WMo2S5Te in Cm, monoclinic by optB86b-vdW (remark: doubtful: it includes the strain energy of another functional's geometry) → ΔHf -0.88 eV atom⁻¹
MoNiSi2 in Cm by RPA@r2SCAN → ΔHf -0.20 eV atom⁻¹
NaClF in I4/mmm, tetragonal by SevenNet-0 (machine-learned potential) → ΔHf -1.75 eV atom⁻¹
AlInSe2 in Cm, monoclinic by BEEF-vdW → ΔHf -0.62 eV atom⁻¹
Ba6ZrSe5O3 in Fmm2 by MACE-MPA-0 (machine-learned potential) → ΔHf -2.20 eV atom⁻¹
Cs3Br2I in P-3m1 by r²SCAN → ΔHf -2.04 eV atom⁻¹
SrHfF6 in Fm-3m by SevenNet-l3i5 (machine-learned potential) → ΔHf -3.96 eV atom⁻¹
MgCaNi2P2 in P-3m1 by HSE06 → ΔHf -0.80 eV atom⁻¹
Rb2Au6Se3S in Cm, monoclinic by PBEsol → ΔHf -0.38 eV atom⁻¹
Ca2MoInN in P4/mmm by optB86b-vdW (remark: doubtful: it includes the strain energy of another functional's geometry) → ΔHf -0.46 eV atom⁻¹
CaYRh2 in P4/mmm, tetragonal by LDA → ΔHf -0.60 eV atom⁻¹
Co2P2SeS in P2_1, monoclinic by r2SCAN+rVV10 → ΔHf -0.57 eV atom⁻¹
LiScI4 in P2/m by r²SCAN (remark: doubtful: it includes the strain energy of another functional's geometry) → ΔHf -1.57 eV atom⁻¹
La2Zr3Zn2 in R3m, rhombohedral by r2SCAN+SOC (remark: doubtful: it includes the strain energy of another functional's geometry) → ΔHf -0.10 eV atom⁻¹
Cs3KAu4 in Pm-3m by PBEsol → ΔHf -0.08 eV atom⁻¹
MgAg2SiS4 in I-42m, tetragonal by PBEsol → ΔHf -0.66 eV atom⁻¹
LuYO3 in P2_1/m, monoclinic by r²SCAN → ΔHf -3.66 eV atom⁻¹
Pb2CdS2Se in Cm, monoclinic by SCAN (remark: doubtful: it includes the strain energy of another functional's geometry) → ΔHf -0.61 eV atom⁻¹
CsNaAg2Te2 in P-3m1, trigonal by PBEsol → ΔHf -0.58 eV atom⁻¹
TaHfMoS6 in P3m1, trigonal by rVV10 → ΔHf -1.15 eV atom⁻¹
BaSrZn4 in Imm2 by HSE06 (remark: doubtful: it includes the strain energy of another functional's geometry) → ΔHf -0.18 eV atom⁻¹
Ag2Au in Immm, orthorhombic by PBEsol → ΔHf -0.05 eV atom⁻¹
Ti2PtCuAl2 in P-6m2, hexagonal by LDA (remark: doubtful: it includes the strain energy of another functional's geometry) → ΔHf -0.62 eV atom⁻¹
HfTi3Zr4N2 in Fmmm, orthorhombic by rev-vdW-DF2 (remark: doubtful: it includes the strain energy of another functional's geometry) → ΔHf -0.78 eV atom⁻¹